Relaxed structures from a DFT study of interstitial B in Al2SbAs (P-4m2)

They can include metastable forms and reference structures, such as a clean host or a free molecule. Learned potentials proposed many of the starting structures, and made any amorphous part.

A periodic cell (Al24As12BSb12, charge +1), relaxed in r2SCAN+rVV10 with forces of up to 0.15 eV/Å left:
49
Lattice="-4.1789 -8.3578 -5.9181 4.1789 -8.3578 5.9181 -8.3578 4.1789 5.9181" pbc="T T T"
Sb -4.152 -8.356 -5.859
As -6.25 -6.235 -2.986
Al -6.175 -8.358 -1.73
Al -2.049 -8.372 -1.598
Al -6.248 -4.184 -1.583
Al -2.035 -4.182 -1.598
Al -2.147 -12.462 -1.443
Sb -4.17 -8.374 -0.029
Sb -4.136 -4.185 -0.02
Sb 0 -12.502 0.067
Sb -8.272 -4.292 0.098
Al 0.032 -14.607 1.618
Al -4.198 -10.407 1.637
Al -8.333 -6.458 1.612
Al -4.143 -6.284 1.554
Al 0.064 -6.293 1.562
Al -8.364 -2.101 1.57
Al -4.183 -2.123 1.588
Al 0.056 -2.121 1.585
Al -0.001 -10.424 1.66
As -6.235 -6.359 2.922
As -2.04 -6.31 2.901
As -6.284 -2.116 2.909
As -2.052 -2.107 2.889
As -2.104 -10.438 2.998
As 2.104 -10.411 3.002
As -10.414 -6.31 2.981
As -10.418 -2.096 2.969
As 1.925 -6.261 3.248
As -6.061 -10.423 3.298
Al -6.346 -4.229 4.178
Al -2.02 -4.204 4.19
Al -6.322 0.008 4.176
Al -2.09 -8.343 4.333
Al -6.187 -12.594 4.479
Al 2.056 -8.414 4.47
Al -6.211 -8.267 4.487
Sb -4.19 -4.162 5.679
Sb -4.163 -0.065 5.678
Sb -8.309 -4.214 5.916
Sb -8.289 -0.018 5.906
Sb -0.049 -8.366 5.989
Sb -4.115 -8.257 6.022
Sb -0.095 -4.135 5.986
B -4.167 -2.113 6.389
Al -0.002 -6.247 7.527
Al -4.176 -6.105 7.548
Al -4.149 -2.089 8.386
As -2.089 -6.188 8.885

A periodic cell (Al48As24BSb24, charge +1), relaxed in r2SCAN+rVV10:
97
Lattice="0 8.3578 11.8363 8.3578 -12.5367 0 8.3578 12.5367 0" pbc="T T T"
Sb 8.283 -8.324 0.036
Sb 4.171 -4.17 0.002
Sb 4.17 4.175 0.046
Sb 4.172 -0.008 0.054
Sb 8.403 -0.011 0.068
Sb 16.657 -0.011 0.062
Sb 8.418 4.207 0.056
Al 12.533 -2.089 1.545
Al 8.372 -10.422 1.602
Al 8.293 -6.247 1.605
Al 4.173 -2.111 1.632
Al 8.335 -2.122 1.59
Al 4.177 2.086 1.645
Al 8.341 2.11 1.614
Al 12.535 2.107 1.578
Al 4.173 6.282 1.605
Al 8.409 6.294 1.621
Al 12.531 6.284 1.604
Al 8.366 10.418 1.594
As 10.405 -6.305 2.917
As 10.436 -2.105 2.898
As 10.437 2.133 2.939
As 14.634 2.133 2.935
As 6.291 6.246 2.932
As 6.264 10.439 2.911
As 6.236 -6.254 2.998
As 6.264 -2.1 2.983
As 2.083 2.098 2.991
As 6.266 2.098 2.996
As 10.467 6.287 3.003
As 10.435 10.442 2.983
Al 10.36 -4.204 4.199
Al 10.371 0.008 4.192
Al 14.687 0.012 4.202
Al 6.323 8.347 4.222
Al 2.078 -0.004 4.337
Al 6.264 -0.007 4.337
Al 2.08 4.189 4.343
Al 6.266 4.193 4.347
Al 10.454 4.188 4.348
Al 14.614 4.186 4.346
Al 6.248 -4.174 4.357
Al 10.446 8.369 4.36
Sb 12.522 -0.036 5.699
Sb 4.153 8.374 5.702
Sb 8.372 -4.177 5.921
Sb 4.17 0.014 5.928
Sb 8.379 0.002 5.909
Sb 8.357 4.191 5.934
Sb 16.705 4.187 5.937
Sb 4.171 4.284 5.942
Sb 8.319 8.362 5.926
Sb 8.32 12.537 5.916
Sb 12.533 4.093 5.959
Sb 12.525 8.343 5.959
B 4.174 10.436 6.39
Al 8.354 -6.261 7.523
Al 8.359 -2.084 7.5
Al 12.533 1.957 7.527
Al 4.172 2.135 7.49
Al 8.352 2.09 7.506
Al 12.531 6.225 7.527
Al 8.354 6.278 7.525
Al 4.172 6.399 7.537
Al 8.348 10.452 7.508
Al 12.531 10.452 7.522
Al 8.355 14.625 7.512
Al 4.192 10.459 8.379
As 6.27 -2.083 8.872
As 6.256 2.099 8.857
As 10.436 2.064 8.877
As 2.082 6.295 8.895
As 6.265 6.304 8.891
As 10.437 6.266 8.889
As 14.624 6.264 8.886
As 10.433 10.454 8.872
As 6.267 14.603 8.883
As 10.447 14.633 8.863
As 10.258 -2.085 9.146
As 6.465 10.467 9.167
Al 6.245 0.01 10.219
Al 2.095 4.178 10.232
Al 6.246 4.183 10.224
Al 10.437 4.167 10.232
Al 14.622 4.169 10.236
Al 10.44 8.365 10.236
Al 14.622 8.361 10.231
Al 10.451 12.546 10.228
Al 10.39 0.08 10.36
Al 2.039 8.292 10.367
Al 6.311 8.297 10.372
Al 6.315 12.626 10.377
Sb 8.333 4.174 11.813
Sb 12.527 4.168 11.821
Sb 12.532 8.377 11.823
Sb 12.528 12.559 11.834
Sb 8.363 16.708 11.821

A periodic cell (Al24As12BSb12, charge -1), relaxed in r2SCAN+rVV10 with forces of up to 0.16 eV/Å left:
49
Lattice="-4.1789 -8.3578 -5.9181 4.1789 -8.3578 5.9181 -8.3578 4.1789 5.9181" pbc="T T T"
As -2.281 -10.356 -3.114
As -6.34 -6.264 -2.996
As -2.327 -5.983 -2.936
Al -1.923 -8.189 -1.907
Al -2.044 -12.455 -1.762
Al -6.266 -8.333 -1.571
Al -6.305 -4.229 -1.571
Al -2.208 -3.98 -1.575
Sb -4.119 -12.516 -0.089
Sb -4.034 -8.354 -0.144
Sb -8.511 -4.312 -0.092
Sb -0.037 -16.644 -0.045
Sb -8.365 -8.317 0.045
Sb -0.09 -4.123 -0.009
Sb -4.247 -4.153 0.068
Al -0.11 -14.521 1.515
Al -4.143 -10.419 1.506
Al -3.979 -6.335 1.529
Al 0.048 -6.255 1.548
Al -0.054 -10.405 1.562
Al -0.211 -2.011 1.551
Al -4.334 -2.068 1.651
Al -7.919 -6.348 1.773
Al -8.612 -2.571 1.896
B -9.122 -4.762 2.251
As -6.227 -10.468 2.887
As 2.044 -10.342 2.916
As -2.117 -10.478 2.973
As -1.98 -6.31 2.971
As -6.38 -2.158 3.042
As -2.235 -2.069 2.983
As -5.879 -6.41 3.064
Al -6.351 -12.573 4.203
Al 2.056 -8.281 4.281
Al -6.233 -4.275 4.335
Al -2.079 -4.193 4.292
Al -6.118 -8.481 4.392
Al -2.156 -8.395 4.371
Al -6.321 0.001 4.356
Sb -8.35 -8.27 5.804
Sb -0.021 -8.374 5.909
Sb -4.135 -4.251 5.928
Sb -8.373 -4.154 5.865
Sb -4.154 -8.655 6.098
Al -4.225 -6.395 7.45
Al -0.054 -6.252 7.454
Al -4.138 -2.118 7.461
As -2.149 -6.323 8.824
As -6.23 -2.054 8.812

A periodic cell (Al48As24BSb24, charge -1), relaxed in r2SCAN+rVV10:
97
Lattice="0 8.3578 11.8363 8.3578 -12.5367 0 8.3578 12.5367 0" pbc="T T T"
Sb 12.532 -0.008 0.002
Sb 0.016 0.062 0.098
Sb 4.18 4.059 0.11
Al 8.027 -10.299 1.582
Al 8.339 -6.244 1.565
Al 4.192 -2.121 1.574
Al 8.347 -2.064 1.58
Al 12.545 -2.103 1.589
Al 8.447 2.114 1.572
Al 12.486 2.086 1.58
Al 4.16 6.237 1.591
Al 8.351 6.27 1.584
Al 12.538 6.255 1.581
Al 8.371 10.44 1.607
Al 4.412 1.916 1.756
As 1.769 2.997 2.426
As 10.418 -6.045 2.934
As 10.442 -2.004 2.937
As 10.444 6.212 2.943
As 10.468 10.27 2.935
As 6.261 -6.262 2.959
As 6.271 -2.084 2.965
B 2.806 1.399 2.982
As 6.491 2.086 3.026
As 10.461 2.104 2.97
As 14.446 2.073 3.039
As 6.264 6.27 2.954
As 6.269 10.434 2.965
Al 2.193 -0.157 4.201
Al 6.27 -4.173 4.33
Al 10.431 -4.037 4.33
Al 10.463 0.037 4.332
Al 6.284 4.188 4.325
Al 10.442 4.167 4.334
Al 14.601 4.195 4.343
Al 1.977 4.456 4.3
Al 6.263 8.347 4.329
Al 10.448 8.257 4.33
Al 6.296 -0.004 4.361
Al 14.623 -0.032 4.355
Sb 4.113 4.197 5.829
Sb 8.439 12.545 5.836
Sb 8.353 -4.162 5.943
Sb 4.189 -0.043 5.937
Sb 8.358 4.183 5.937
Sb 4.167 8.379 5.922
Sb 8.356 8.36 5.924
Sb 12.535 8.354 5.928
Sb 8.389 -0.017 5.95
Sb 12.536 -0.012 5.95
Sb 12.521 4.194 5.95
Sb 16.68 4.211 5.957
Al 4.126 2.108 7.428
Al 8.343 -6.248 7.55
Al 8.377 2.085 7.521
Al 12.536 2.091 7.527
Al 4.153 6.261 7.483
Al 8.37 6.274 7.516
Al 12.542 6.284 7.539
Al 4.183 10.441 7.548
Al 12.558 10.432 7.54
Al 8.365 10.484 7.478
Al 8.366 14.607 7.476
Al 8.368 -2.091 7.556
As 6.218 2.142 8.779
As 6.259 6.266 8.834
As 6.274 -2.093 8.909
As 10.454 -2.094 8.917
As 10.459 2.069 8.912
As 2.082 6.288 8.9
As 10.448 6.271 8.894
As 14.622 6.296 8.914
As 10.443 10.447 8.871
As 6.288 10.469 8.871
As 6.282 14.621 8.861
As 10.438 14.636 8.854
Al 6.194 0.075 10.14
Al 2.084 4.18 10.231
Al 6.258 4.186 10.195
Al 10.45 4.172 10.247
Al 14.629 4.172 10.222
Al 6.27 8.353 10.188
Al 10.44 8.361 10.24
Al 10.43 12.547 10.219
Al 10.458 -0.024 10.317
Al 2.096 8.378 10.295
Al 14.661 8.367 10.299
Al 6.209 12.55 10.263
Sb 8.238 0.075 11.73
Sb 4.189 4.155 11.812
Sb 8.334 4.208 11.813
Sb 12.547 4.156 11.832
Sb 4.227 8.327 11.819
Sb 8.342 8.378 11.819
Sb 12.519 12.531 11.816
Sb 8.343 12.554 11.812
Sb 8.35 16.724 11.826

A periodic cell (Al24As12BSb12, charge -1), relaxed in r2SCAN+rVV10 with forces of up to 0.23 eV/Å left:
49
Lattice="-4.1789 -8.3578 -5.9181 4.1789 -8.3578 5.9181 -8.3578 4.1789 5.9181" pbc="T T T"
Al -3.855 -6.37 -4.276
As -6.147 -6.302 -3.072
Al -2.074 -8.45 -1.966
Al -6.253 -8.362 -1.661
Al -6.283 -4.226 -1.701
Al -2.066 -12.624 -1.621
As -2.134 -5.735 -1.562
Al -2.249 -3.403 -1.37
Sb -4.109 -8.399 -0.142
Sb -8.366 -4.246 -0.1
Sb -0.042 -4.166 -0.018
Sb -4.348 -4.046 0.1
Al -0.062 -10.452 1.473
Al -4.207 -10.442 1.507
Al -8.383 -6.343 1.484
Al -4.168 -6.306 1.46
Al -0.058 -6.344 1.488
Al -8.656 -2.238 1.604
Al -0.03 -2.083 1.569
Al -4.335 -1.997 1.672
B -10.412 -2.596 2.683
As -6.283 -6.297 2.848
As -6.288 -10.462 2.894
As -2.114 -10.469 2.893
As -10.447 -6.47 2.868
As -2.117 -6.311 2.892
As -6.455 -2.082 2.93
As -2.139 -2.099 2.902
Al -6.287 -12.576 4.247
Al -6.317 -4.207 4.239
Al -2.095 -4.203 4.235
Al -6.293 -8.352 4.255
Al -2.139 -8.396 4.292
Al 2.086 -8.251 4.255
Al -6.344 -0.005 4.253
Sb -8.449 -4.234 5.773
Sb -4.194 -4.213 5.812
Sb -4.202 -0.061 5.802
Sb -4.236 -8.463 5.904
Sb -8.329 -8.449 5.923
Sb -0.012 -8.361 5.864
Sb -0.01 -4.198 5.856
Al -4.154 -6.307 7.397
Al -4.188 -2.128 7.427
Al 0.055 -6.276 7.464
As -6.29 -6.009 8.679
As -2.082 -6.295 8.788
As -6.295 -2.07 8.771
Sb -4.189 -4.194 11.772

A periodic cell (Al24As12BSb12, atomic moments summing to 0.5 μB), relaxed in r2SCAN+rVV10 with forces of up to 0.13 eV/Å left:
49
Lattice="-4.1789 -8.3578 -5.9181 4.1789 -8.3578 5.9181 -8.3578 4.1789 5.9181" pbc="T T T"
As -2.152 -10.341 -2.996
As -6.23 -6.304 -2.954
Al -2.059 -4.099 -1.697
Al -2.218 -12.346 -1.573
Al -6.344 -8.388 -1.562
Al -2.151 -8.268 -1.641
Al -6.285 -4.189 -1.634
Sb -4.159 -4.154 -0.086
Sb -0.089 -12.507 -0.034
Sb -4.219 -8.363 -0.019
Sb -0.067 -8.283 -0.045
Sb -8.351 -4.233 -0.013
Al -0.155 -10.394 1.506
Al -8.44 -6.372 1.521
Al -4.249 -6.25 1.531
Al -0.13 -6.18 1.54
Al -8.36 -2.112 1.543
Al -4.182 -2.065 1.509
Al -0.001 -14.605 1.562
Al -4.28 -10.42 1.621
Al -0.068 -2.051 1.577
As -6.353 -6.325 2.88
As -2.19 -6.258 2.933
As -6.264 -2.121 2.892
As -10.448 -2.022 2.9
As -6.335 -10.498 3.008
As -2.176 -10.434 2.957
As 1.86 -6.005 2.981
As -2.147 -2.107 2.962
Al 2.267 -8.173 4.074
Al -6.403 -4.239 4.194
Al -6.271 -12.608 4.312
Al -6.341 -8.359 4.313
Al -2.079 -8.342 4.319
Al -2.116 -4.199 4.324
Al -6.19 -0.122 4.372
Sb 0.12 -8.364 5.779
Sb -4.344 -4.262 5.824
Sb -8.37 0.073 5.847
Sb -4.206 -8.348 5.893
Sb -0.082 -4.162 5.981
Sb -4.189 -0.255 6.046
Al 0.11 -6.339 7.452
Al -3.884 -6.386 7.615
Al -4.379 -2.424 7.789
B -4.903 -4.614 8.116
As -6.367 -6.151 8.714
As -1.855 -6.397 8.953
Sb -4.187 -4.153 11.812

A periodic cell (Al24As12BSb12, atomic moments summing to 0.3 μB), relaxed in r2SCAN+rVV10 with forces of up to 0.20 eV/Å left:
49
Lattice="-4.1789 -8.3578 -5.9181 4.1789 -8.3578 5.9181 -8.3578 4.1789 5.9181" pbc="T T T"
As -6.172 -6.237 -2.999
Al -6.087 -8.347 -1.712
Al -1.988 -8.364 -1.623
Al -6.195 -4.178 -1.601
Al -2.006 -4.183 -1.626
Al -2.094 -12.473 -1.533
Sb -4.072 -8.358 -0.021
Sb -8.315 -4.201 -0.026
Sb -4.102 -4.188 -0.014
Sb -4.15 -12.51 0.067
Sb -7.998 -8.493 0.062
Al 0.065 -2.081 1.525
Al 0.078 -14.613 1.552
Al 0.077 -10.467 1.587
Al -4.085 -10.414 1.618
Al -8.287 -6.311 1.612
Al -4.268 -6.271 1.576
Al -0.254 -6.285 1.636
Al -8.28 -2.106 1.6
Al -4.138 -2.135 1.624
As -6.246 -10.426 2.808
As -10.407 -6.28 2.926
As -10.378 -2.098 2.939
As -2 -2.103 2.903
As -1.987 -10.453 2.967
As -2.259 -6.311 2.988
As -6.254 -6.196 3.042
As -6.192 -2.122 3.011
As 1.531 -6.267 3.312
Al -6.22 -12.513 4.237
Al -6.233 -8.363 4.247
Al -1.948 -4.199 4.234
Al -2.058 -8.384 4.346
Al 2.063 -8.431 4.39
Al -6.097 -4.08 4.508
Al -6.077 -0.139 4.491
Sb -8.298 -12.513 5.862
Sb -8.291 -8.359 5.873
Sb -4.156 -8.351 5.922
Sb -8.293 -0.042 5.933
Sb 0 -8.402 5.991
Sb -8.292 -4.17 5.956
Sb -3.841 -4.044 6.012
Al -5.558 -2.095 7.213
B -3.503 -2.073 7.228
Al 0.06 -6.279 7.535
Al -4.032 -6.241 7.557
As -6.179 -6.265 8.855
As -1.973 -6.35 8.981

A periodic cell (Al48As24BSb24, charge +2, atomic moments summing to 0.4 μB), relaxed in r2SCAN+rVV10:
97
Lattice="0 8.3578 11.8363 8.3578 -12.5367 0 8.3578 12.5367 0" pbc="T T T"
Sb 8.361 -8.336 0.03
Sb 4.163 -4.17 0.006
Sb 12.524 -4.191 0.004
Sb 8.342 -4.126 0.012
Sb 4.171 0.004 0.027
Sb 12.534 -0.005 0.012
Sb 4.176 4.18 0.028
Sb 12.54 4.192 0.015
Sb 8.347 8.297 -0.001
Sb 8.358 12.514 0.005
Sb 8.44 0.167 0.169
Al 6.312 2.093 0.188
Sb 8.444 4.019 0.177
Al 8.294 -10.453 1.587
Al 8.348 -6.23 1.615
Al 4.18 -2.115 1.637
Al 8.351 -2.068 1.645
Al 12.526 -2.101 1.598
B 8.478 2.089 1.6
Al 12.462 2.092 1.587
Al 8.353 6.246 1.649
Al 4.181 6.294 1.641
Al 12.531 6.28 1.609
Al 8.351 10.407 1.59
Al 4.042 2.091 1.706
As 6.534 2.091 2.824
As 10.246 2.092 2.851
As 6.257 -6.271 2.972
As 10.441 -6.263 2.976
As 6.264 -2.115 2.977
As 10.446 -2.097 2.974
As 14.558 2.092 2.967
As 6.265 6.289 2.982
As 10.446 6.27 2.982
As 6.259 10.445 2.95
As 10.432 10.439 2.965
As 1.987 2.085 3.051
Al 6.262 -4.206 4.35
Al 10.441 -4.178 4.346
Al 6.312 -0.019 4.279
Al 10.397 0.012 4.286
Al 14.601 -0.004 4.311
Al 6.307 4.193 4.29
Al 10.397 4.16 4.295
Al 14.598 4.179 4.335
Al 6.262 8.383 4.339
Al 10.438 8.36 4.34
Al 2.068 4.211 4.366
Al 10.42 12.496 4.359
Sb 8.352 -4.186 5.936
Sb 4.203 0.028 5.87
Sb 8.351 0.006 5.926
Sb 12.504 0.015 5.897
Sb 4.201 4.153 5.897
Sb 8.35 4.176 5.934
Sb 12.493 4.165 5.915
Sb 16.687 4.19 5.937
Sb 4.179 8.364 5.937
Sb 8.344 8.362 5.936
Sb 12.525 8.354 5.93
Sb 8.318 12.536 5.929
Al 8.341 -6.266 7.534
Al 8.348 -2.092 7.508
Al 4.183 2.074 7.521
Al 8.356 2.087 7.525
Al 12.521 2.079 7.52
Al 4.181 6.261 7.5
Al 8.364 6.27 7.516
Al 12.501 6.266 7.52
Al 4.16 10.463 7.508
Al 8.371 10.452 7.516
Al 12.585 10.465 7.478
Al 8.375 14.628 7.506
As 10.475 10.464 8.842
As 6.278 -2.085 8.89
As 10.439 -2.087 8.874
As 6.268 2.077 8.887
As 10.442 2.086 8.902
As 6.277 6.23 8.881
As 2.096 6.254 8.879
As 10.419 6.286 8.915
As 14.6 6.27 8.882
As 6.272 10.451 8.918
As 10.437 14.602 8.896
As 6.284 14.656 8.874
Al 6.279 -0.004 10.247
Al 10.418 -0.018 10.233
Al 2.08 4.166 10.243
Al 6.317 8.3 10.244
Al 2.069 8.364 10.214
Al 10.472 8.408 10.228
Al 14.622 8.357 10.236
Al 10.473 12.499 10.237
Al 6.33 12.596 10.248
Al 6.258 4.15 10.258
Al 10.43 4.181 10.258
Al 14.616 4.199 10.252

A periodic cell (Al24As12BSb12, atomic moments summing to 0.5 μB), relaxed in r2SCAN+rVV10 with forces of up to 0.17 eV/Å left:
49
Lattice="-4.1789 -8.3578 -5.9181 4.1789 -8.3578 5.9181 -8.3578 4.1789 5.9181" pbc="T T T"
As -6.299 -6.258 -2.973
As -2.183 -10.417 -2.881
As -2.13 -6.261 -2.899
Al -2.067 -12.525 -1.557
Al -6.347 -8.298 -1.62
Al -6.282 -4.252 -1.562
Al -2.09 -4.169 -1.563
Al -2.11 -8.318 -1.508
Sb 0.011 -16.665 0.021
Sb -4.153 -12.491 0.04
Sb -4.279 -8.393 -0.024
Sb -8.377 -4.185 0.03
Sb -4.188 -4.183 0.045
Sb 0.008 -12.485 0.05
Sb -0.029 -8.235 0.137
Al -4.582 -6.312 1.529
Al -0.016 -14.586 1.62
Al -4.147 -10.431 1.638
Al 0.034 -10.398 1.631
Al -8.519 -6.261 1.629
Al -8.419 -2.109 1.649
Al -4.244 -2.052 1.582
Al -0.043 -2.031 1.609
Al 0.212 -6.095 1.716
As -2.651 -6.874 2.895
As -2.155 -1.93 2.903
As -2.063 -10.593 2.967
As -6.225 -10.434 2.971
As -6.494 -6.239 3.041
B -1.336 -5.488 3.005
As -6.311 -2.071 2.977
Al -6.27 -12.513 4.328
Al -6.301 -8.357 4.336
Al 2.123 -8.337 4.328
Al -1.976 -3.949 4.257
Al -6.283 0.033 4.305
Al -2.158 -8.671 4.438
Al -6.329 -4.133 4.387
Sb -4.117 -4.189 5.831
Sb -0.009 -8.321 5.886
Sb -4.22 0.024 5.934
Sb -8.343 0.069 5.919
Sb -4.244 -8.385 5.984
Al -4.161 -6.236 7.494
Al -0.031 -6.238 7.501
Al -4.076 -2.108 7.462
As -6.235 -6.25 8.899
As -2.094 -6.238 8.874
As -6.061 -2.068 8.917

A periodic cell (Al24As12BSb12, charge +3), relaxed in HSE06 with forces of up to 0.13 eV/Å left:
49
Lattice="-4.1789 -8.3578 -5.9181 4.1789 -8.3578 5.9181 -8.3578 4.1789 5.9181" pbc="T T T"
As -2.128 -6.316 -2.859
As -6.319 -6.166 -2.95
Al -2.134 -12.852 -1.815
Al -6.262 -8.297 -1.698
Al -6.313 -4.116 -1.559
Al -2.121 -4.117 -1.6
B -2.124 -7.603 -1.285
Al -2.143 -10.226 -0.66
Sb -4.016 -8.159 -0.186
Sb -0.209 -8.19 -0.234
Sb -0.111 -12.474 -0.068
Sb -4.15 -12.418 -0.084
Sb -8.306 -8.317 -0.041
Sb -8.406 -4.129 0.024
Sb -4.2 -4.085 -0.012
Al -0.086 -14.583 1.634
Al -0.105 -10.359 1.588
Al -4.149 -10.338 1.608
Al -8.321 -6.25 1.56
Al -0.077 -6.157 1.582
Al -4.143 -6.112 1.637
Al -8.366 -2.081 1.647
Al -4.208 -1.981 1.56
Al -0.029 -2.025 1.556
As -6.282 -10.349 2.897
As -10.448 -6.54 2.868
As -6.26 -6.219 2.921
As -6.265 -1.997 2.941
As -2.107 -2.017 2.895
As -2.122 -10.359 2.995
As -2.095 -6.207 2.994
Al -6.284 -4.103 4.213
Al -6.26 -12.456 4.279
Al 2.051 -8.43 4.328
Al -6.293 -8.271 4.289
Al -2.134 -4.066 4.271
Al -6.227 0.096 4.277
Al -2.155 -8.28 4.38
Sb -8.351 -12.446 5.888
Sb -0.031 -8.241 5.909
Sb -4.229 -4.166 5.859
Sb -8.337 0.074 5.853
Sb -4.267 -8.359 5.957
Al -4.168 -2.074 7.409
Al -4.191 -6.23 7.467
Al -0.017 -6.161 7.506
As -6.291 -2.327 8.704
As -6.316 -6.259 8.788
As -2.113 -6.174 8.837

A periodic cell (Al24As12BSb12, charge +2, net moment 1 μB), relaxed in HSE06:
49
Lattice="-4.1789 -8.3578 -5.9181 4.1789 -8.3578 5.9181 -8.3578 4.1789 5.9181" pbc="T T T"
As -6.323 -6.164 -2.977
As -2.117 -6.294 -2.852
Al -2.124 -12.806 -1.769
Al -6.268 -8.282 -1.703
Al -6.311 -4.106 -1.586
Al -2.111 -4.103 -1.601
B -2.117 -7.642 -1.325
Al -2.137 -10.185 -0.594
Sb -0.189 -8.175 -0.222
Sb -4.037 -8.143 -0.2
Sb -4.183 -12.443 -0.077
Sb -0.072 -12.509 -0.045
Sb -8.308 -8.316 -0.035
Sb -8.398 -4.133 0.016
Sb -4.202 -4.08 -0.019
Al -0.105 -10.356 1.535
Al -4.152 -10.326 1.547
Al -0.056 -14.591 1.632
Al -8.338 -6.248 1.571
Al -0.07 -6.172 1.591
Al -4.156 -6.121 1.616
Al -8.37 -2.075 1.634
Al -4.202 -1.981 1.556
Al -0.023 -2.039 1.579
As -6.277 -10.361 2.89
As -10.451 -6.471 2.91
As -6.265 -6.232 2.923
As -6.265 -1.998 2.931
As -2.112 -2.025 2.91
As -2.125 -10.361 2.961
As -2.108 -6.216 2.981
Al -6.294 -4.103 4.209
Al -6.268 -12.455 4.282
Al 2.07 -8.425 4.32
Al -6.294 -8.301 4.292
Al -2.146 -4.088 4.279
Al -6.236 0.085 4.291
Al -2.143 -8.298 4.358
Sb -8.348 -12.47 5.907
Sb -4.249 -8.351 5.943
Sb -0.022 -8.252 5.896
Sb -4.246 -4.163 5.865
Sb -8.342 0.066 5.876
Al -4.172 -2.072 7.427
Al -4.199 -6.231 7.479
Al -0.038 -6.169 7.492
As -6.286 -2.292 8.736
As -6.321 -6.252 8.789
As -2.116 -6.186 8.851

A periodic cell (Al24As12BSb12, charge +1), relaxed in HSE06 with forces of up to 0.12 eV/Å left:
49
Lattice="-4.1789 -8.3578 -5.9181 4.1789 -8.3578 5.9181 -8.3578 4.1789 5.9181" pbc="T T T"
Sb -4.109 -8.473 -5.809
As -6.354 -6.277 -3.018
As -2.143 -6.268 -3.014
As -2.167 -10.509 -2.946
Al -6.388 -8.362 -1.664
Al -2.232 -8.358 -1.673
Al -6.354 -4.187 -1.666
Al -2.21 -4.174 -1.684
Al -2.024 -12.447 -1.433
Sb -4.311 -8.348 -0.06
Sb -4.285 -4.181 -0.072
Sb -0.228 -8.191 0.035
Sb -0.23 -4.356 0.041
Sb -8.398 -4.201 -0.018
Sb 0.072 -12.457 0.102
B -0.767 -6.276 1.232
Al -4.139 -10.467 1.477
Al -4.442 -6.252 1.525
Al -8.421 -2.081 1.523
Al -4.285 -2.08 1.493
Al -0.063 -14.64 1.584
Al -0.004 -10.317 1.628
Al -8.461 -6.276 1.589
Al -0.087 -2.236 1.649
Al 0.966 -6.262 2.21
As -2.266 -6.279 2.687
As -6.117 -10.469 2.947
As -2.115 -10.463 2.892
As -6.349 -2.085 2.905
As -2.223 -2.087 2.894
As -6.436 -6.221 3.01
Al -2.145 -8.332 4.157
Al -2.177 -4.221 4.153
Al -6.287 -12.573 4.298
Al -6.288 -8.353 4.292
Al -6.407 -4.091 4.357
Al -6.405 -0.092 4.365
Al 2.173 -8.483 4.473
Sb -0.079 -8.327 5.812
Sb -4.216 -4.213 5.849
Sb -0.104 -4.24 5.824
Sb -4.173 -8.338 5.85
Sb -4.265 -0.003 5.906
Al -3.899 -2.116 7.403
Al -4.189 -6.278 7.479
Al -0.093 -6.295 7.48
As -2.156 -6.334 8.909
As -6.26 -6.227 8.857
As -5.459 -2.111 9.351

A periodic cell (Al24As12BSb12, net moment 1 μB), relaxed in HSE06 with forces of up to 0.21 eV/Å left:
49
Lattice="-4.1789 -8.3578 -5.9181 4.1789 -8.3578 5.9181 -8.3578 4.1789 5.9181" pbc="T T T"
Sb -4.152 -8.373 -5.876
As -2.094 -10.476 -2.9
As -6.2 -6.466 -2.929
Al -6.381 -4.414 -1.636
Al -2.067 -4.215 -1.565
Al -2.098 -12.534 -1.526
Al -6.206 -8.474 -1.521
Al -2.08 -8.405 -1.527
Sb -4.24 -4.207 -0.077
Sb -8.336 -8.382 0.03
Sb 0.008 -12.548 0.08
Sb -4.137 -8.484 0.125
Sb -8.368 -4.237 0.074
Al 0.394 -10.388 1.51
Al -4.22 -6.282 1.549
Al -4.176 -2.136 1.546
Al -0.004 -6.259 1.615
Al -8.308 -2.127 1.615
Al 0.013 -2.106 1.626
Al 0.065 -14.663 1.653
Al -4.383 -10.613 1.719
Al -8.38 -6.311 1.651
As -1.56 -9.831 2.853
As -2.128 -6.123 2.903
As -6.214 -2.083 2.95
As -2.095 -2.104 2.94
B -2.843 -11.242 3.024
As -6.448 -10.469 3.033
As -6.271 -6.284 2.974
As 2.046 -6.266 3.017
As -10.388 -2.13 3.008
Al -6.293 -8.366 4.348
Al -6.209 -4.17 4.284
Al -2.097 -4.127 4.315
Al -6.227 -0.007 4.333
Al -6.252 -12.561 4.359
Al 2.129 -8.36 4.351
Al -2.049 -8.03 4.408
Sb -4.166 -8.401 5.914
Sb 0.043 -8.359 5.946
Sb -4.162 -4.188 5.936
Sb -0.033 -4.24 5.93
Sb -8.271 -4.135 5.883
Sb -8.324 -0.002 5.934
Al -4.043 -6.296 7.503
Al -4.281 -2.105 7.534
Al 0.092 -6.302 7.554
As -6.049 -6.287 8.939
As -1.994 -6.284 8.898

A periodic cell (Al24As12BSb12, charge -1), relaxed in HSE06:
49
Lattice="-4.1789 -8.3578 -5.9181 4.1789 -8.3578 5.9181 -8.3578 4.1789 5.9181" pbc="T T T"
Sb -4.143 -8.385 -5.849
As -2.087 -10.492 -2.875
As -6.203 -6.451 -2.925
Al -6.372 -4.342 -1.697
Al -2.085 -12.538 -1.473
Al -6.203 -8.452 -1.517
Al -2.059 -8.428 -1.477
Al -2.04 -4.233 -1.543
Sb -4.241 -4.209 -0.092
Sb -8.345 -8.392 0.032
Sb 0.023 -12.507 0.142
Sb -4.152 -8.505 0.14
Sb -8.348 -4.251 0.061
Al -4.212 -6.288 1.54
Al -4.159 -2.13 1.526
Al 0.43 -10.362 1.634
Al -0.035 -6.308 1.636
Al -8.318 -2.136 1.601
Al 0.073 -14.658 1.669
Al -8.386 -6.314 1.653
Al 0.017 -2.122 1.651
Al -4.448 -10.586 1.817
As -1.694 -9.662 2.458
As -2.148 -6.124 2.933
As -6.205 -2.074 2.922
B -2.847 -11.146 3.022
As -6.27 -6.293 2.966
As -10.376 -2.152 3.031
As -2.098 -2.098 2.954
As -6.547 -10.469 3.056
As 2.011 -6.277 3.051
Al -2.038 -8.16 4.295
Al -6.193 -4.161 4.254
Al -2.075 -4.123 4.328
Al -6.231 -0.01 4.33
Al -6.254 -12.56 4.367
Al -6.316 -8.369 4.37
Al 2.14 -8.385 4.368
Sb -4.138 -8.419 5.876
Sb 0.017 -8.365 5.914
Sb -8.214 -4.167 5.879
Sb -4.159 -4.191 5.929
Sb -0.029 -4.193 5.973
Sb -8.308 -0.032 5.968
Al -4.004 -6.317 7.48
Al 0.104 -6.305 7.529
Al -4.345 -2.115 7.539
As -1.972 -6.285 8.893
As -5.958 -6.313 8.967
